Computed values

r2SCAN+U predicts that the barium iron fluoride Ba2Fe3F10 in P2_1/c has an elastic constant C11 of 75.2 GPa, an elastic constant C12 of 53.1 GPa, an elastic constant C13 of 55.3 GPa, an elastic constant C22 of 107 GPa, an elastic constant C23 of 60.2 GPa and an elastic constant C33 of 104 GPa.
r2SCAN gives the cesium bismuth oxide CsBiO2 in C2/c an elastic constant C11 of 39.0 GPa, an elastic constant C12 of 14.3 GPa, an elastic constant C13 of 24.2 GPa, an elastic constant C22 of 20.4 GPa, an elastic constant C23 of 18.2 GPa and an elastic constant C33 of 72.6 GPa.
r2SCAN+rVV10 predicts that the yttrium scandium antimonide YSc3Sb4 in Cmmm has an elastic constant C11 of 122 GPa, an elastic constant C12 of 23.4 GPa, an elastic constant C13 of 65.5 GPa, an elastic constant C22 of 164 GPa, an elastic constant C23 of 23.0 GPa and an elastic constant C33 of 122 GPa.
r2SCAN gives intermetallic TiNiAl5 in P4/mmm an elastic constant C11 of 238 GPa, an elastic constant C12 of 37.9 GPa, an elastic constant C13 of 79.1 GPa, an elastic constant C33 of 214 GPa, an elastic constant C44 of 64.9 GPa and an elastic constant C66 of 70.7 GPa.